ZnCsP in P-6m2, No. 187 was studied in r²SCAN, where its magnetization M equals 0.00 Bohr magnetons per atom.

Within r²SCAN, LiAgSe in F-43m is found to have a magnetization M of 0.00 Bohr magnetons per atom.